compound; symmetry; method; plasma frequency [eV]; √⟨v_F²⟩ [×10⁵ m/s]; product of resistivity and mean free path [×10⁻¹⁶ Ω m²]; lowest plasma frequency ω_p [eV]; plasma frequency along the direction where it is highest [eV]; resistivity scaling figure of merit ρλ for the best axis [×10⁻¹⁶ Ω m²]
LaY₃B₂₄; Pmmm; DFT-r2SCAN; 5.45; 9.86; 16.8; 5.26; 5.58; 16.4
Ti₃Ni₃PdAs₄; Pm; DFT-r2SCAN; 0.94; 1.85; 108; 0.75; 1.09; 78.8
Au₆GaBi; P4/mmm; DFT-r2SCAN; 5.14; 7.93; 16.2; 5.05; 5.18; 15.7
Hf₆PdGe₂; P6̄2m; DFT-r2SCAN; 3.47; 3.55; 15.3; 2.08; 5.24; 7.03